First-principles data

1. hexagonal nickel germanide (P6₃/mmc), cell parameters taken from NiSn: LDA average DOS within approximately ±0.2 eV of the Fermi level 0.622 states/eV per atom, average Fermi velocity 5.905 10⁵ m/s, maximum local spin moment 0.000 μB
2. Hf3ZrCN3 (Pm-3m), +1.6% biaxial strain in the (110) plane: WC average DOS within approximately ±0.2 eV of the Fermi level 0.287 states/eV per atom
3. trigonal Mo₂Al (P3̄m1): PBEsol average DOS within approximately ±0.2 eV of the Fermi level 0.501 states/eV per atom, average Fermi velocity 5.839 10⁵ m/s, G_Hill 89.49 GPa, VRH Young's modulus 236.2 GPa, elastic stiffness coefficient c11 372.2 GPa, elastic stiffness coefficient c12 178.8 GPa
4. rhombohedral In₃AlBi₄ (R3m), cell parameters taken from In₃AlSb₄: r2SCAN+SOC average DOS within approximately ±0.2 eV of the Fermi level 0.047 states/eV per atom
5. cubic Ca₂AgGa (Fm3̄m): HSE12s average DOS within approximately ±0.2 eV of the Fermi level 0.535 states/eV per atom, average Fermi velocity 7.549 10⁵ m/s, G_Hill 21.61 GPa, VRH Young's modulus 54.25 GPa, elastic stiffness coefficient c11 52.13 GPa, elastic stiffness coefficient c12 29.34 GPa
6. HfFeGa5 (P4/mmm), -1.2% uniaxial strain along [100]: HSE06 average DOS within approximately ±0.2 eV of the Fermi level 0.257 states/eV per atom, energy difference ΔE with respect to the unstrained lattice 1.414 meV/atom, applied uniaxial stress (σ > 0 for tension) -2.448 GPa
7. tetragonal Ti₄WIn₃ (P4/mmm): PBEsol average DOS within approximately ±0.2 eV of the Fermi level 0.815 states/eV per atom, G_Hill 52.94 GPa, VRH Young's modulus 138.4 GPa, elastic stiffness coefficient c11 183.8 GPa, elastic stiffness coefficient c12 97.18 GPa, elastic stiffness coefficient c13 100.5 GPa
8. rhombohedral TiZr₅C₃ (R3), cell parameters taken from TiTa₅C₃: HSE06 average DOS within approximately ±0.2 eV of the Fermi level 0.431 states/eV per atom
9. tetragonal AuAs (I4/mmm): HSEsol average DOS within approximately ±0.2 eV of the Fermi level 0.282 states/eV per atom, average Fermi velocity 12.51 10⁵ m/s
10. Zn5AuCu2 (I4/mmm): rMS-RPBEl average DOS within approximately ±0.2 eV of the Fermi level 0.232 states/eV per atom
11. tetragonal Hf₂Zr₃Zn (P4/mmm): rVV10 average DOS within approximately ±0.2 eV of the Fermi level 1.319 states/eV per atom
12. trigonal TiMoSSe₃ (P3m1): GFN1-xTB (tight binding) (remark: doubtful: it relaxed to a cell whose proportions differ from the given one's by over 8%) average DOS within approximately ±0.2 eV of the Fermi level 0.695 states/eV per atom
13. 2H-vanadium ditelluride (P6₃/mmc): rVV10 average DOS within approximately ±0.2 eV of the Fermi level 0.332 states/eV per atom, near-E_F spin polarization -41.42 %, maximum local spin moment 1.011 μB
14. monoclinic MoPt₂Ni₂ (C2/m): PBEsol average DOS within approximately ±0.2 eV of the Fermi level 0.862 states/eV per atom, G_Hill 111.5 GPa, VRH Young's modulus 294.6 GPa, Poisson's ratio (Hill) 0.321, longitudinal wave speed c_L in a polycrystal 5.279 km/s, transverse elastic wave velocity in the polycrystal 2.708 km/s
15. rhombohedral W₂Nb₅ (R3̄m), cell parameters taken from Ta₂Nb₅: PBEsol average DOS within approximately ±0.2 eV of the Fermi level 1.096 states/eV per atom
16. B2 CoGa (Pm-3m), +6.75% shear strain between [001] and [110]: r2SCAN average DOS within approximately ±0.2 eV of the Fermi level 0.616 states/eV per atom, average Fermi velocity 2.624 10⁵ m/s, energy difference ΔE with respect to the unstrained lattice 20.45 meV/atom, shearing stress (τ) 8.545 GPa
17. tetragonal RhAg₃Zn₄ (P4/mmm): HISS+SOC average DOS within approximately ±0.2 eV of the Fermi level 0.203 states/eV per atom
18. AlNiCu2 (Pmm2): r2SCAN average DOS within approximately ±0.2 eV of the Fermi level 0.368 states/eV per atom, average Fermi velocity 6.307 10⁵ m/s, direction-averaged ω_p 6.451 eV, product of resistivity and electron mean free path, averaged over directions 8.800 10⁻¹⁶ Ω m²
19. BaWAs3 (C2/m), at 4.5 GPa: LDA average DOS within approximately ±0.2 eV of the Fermi level 0.353 states/eV per atom
20. monoclinic SrCaN₄ (C2), uniaxially strained by +2% along [010], zero transverse strain: WC average DOS within approximately ±0.2 eV of the Fermi level 0.451 states/eV per atom, energy difference ΔE with respect to the unstrained lattice 1.923 meV/atom, applied uniaxial stress (σ > 0 for tension) 2.030 GPa
21. tetragonal Ta₂Ir (I4/mmm): r2SCAN average DOS within approximately ±0.2 eV of the Fermi level 0.806 states/eV per atom, average Fermi velocity 5.401 10⁵ m/s, direction-averaged ω_p 6.866 eV, Drude plasma frequency for light polarized in the basal plane 7.209 eV, c-axis Drude plasma frequency 6.123 eV, product of resistivity and electron mean free path, averaged over directions 6.883 10⁻¹⁶ Ω m²
22. cubic Cu₆SnSb (Fm3̄m): r2SCAN average DOS within approximately ±0.2 eV of the Fermi level 0.258 states/eV per atom
23. ZrHfPt (P4/nmm): HSE06 average DOS within approximately ±0.2 eV of the Fermi level 0.414 states/eV per atom, G_Hill 64.19 GPa, VRH Young's modulus 168.9 GPa, elastic stiffness coefficient c11 255.3 GPa, elastic stiffness coefficient c12 109.1 GPa, elastic stiffness coefficient c13 124.8 GPa
24. SrLaN4 (C2): PBEsol average DOS within approximately ±0.2 eV of the Fermi level 0.496 states/eV per atom, G_Hill 40.82 GPa, VRH Young's modulus 106.0 GPa, direction-averaged ω_p 4.749 eV, product of resistivity and electron mean free path, averaged over directions 11.79 10⁻¹⁶ Ω m², Poisson's ratio (Hill) 0.298
25. C49-titanium disilicide, biaxially strained by +2% in the (100) plane, cell otherwise fixed: AM05 average DOS within approximately ±0.2 eV of the Fermi level 0.272 states/eV per atom, energy difference ΔE with respect to the unstrained lattice 10.89 meV/atom, mean in-plane normal stress in the tension-positive convention 6.138 GPa
26. rhombohedral V₆C₃N (R3), cell parameters taken from Ta₆C₃N: OFR2 average DOS within approximately ±0.2 eV of the Fermi level 0.866 states/eV per atom
27. trigonal TiTaGaC (P3̄m1), (0001)-plane biaxial strain: +1.5%: r2SCAN+SOC average DOS within approximately ±0.2 eV of the Fermi level 0.310 states/eV per atom, energy difference ΔE with respect to the unstrained lattice 6.798 meV/atom, mean in-plane normal stress in the tension-positive convention 5.120 GPa
28. hexagonal ScNiGa (P6₃/mmc): PBEsol average DOS within approximately ±0.2 eV of the Fermi level 0.503 states/eV per atom, G_Hill 56.94 GPa, VRH Young's modulus 147.1 GPa, direction-averaged ω_p 4.856 eV, Drude plasma frequency for light polarized in the basal plane 4.351 eV, c-axis Drude plasma frequency 5.735 eV
29. CaNi2AgZn2 (P-3m1): HSE06 average DOS within approximately ±0.2 eV of the Fermi level 0.416 states/eV per atom
30. hexagonal Zr₃AuAl₃Si₂ (P6̄2m): PBEsol average DOS within approximately ±0.2 eV of the Fermi level 0.602 states/eV per atom, G_Hill 53.06 GPa, VRH Young's modulus 141.1 GPa, elastic stiffness coefficient c11 188.7 GPa, elastic stiffness coefficient c12 122.3 GPa, elastic stiffness coefficient c13 103.8 GPa
31. hexagonal SnSTe (P6̄m2): v2-sregTM average DOS within approximately ±0.2 eV of the Fermi level 0.627 states/eV per atom
32. tetragonal Sc₄IrAu (P4/mmm): PBEsol+SOC (remark: doubtful) average DOS within approximately ±0.2 eV of the Fermi level 1.509 states/eV per atom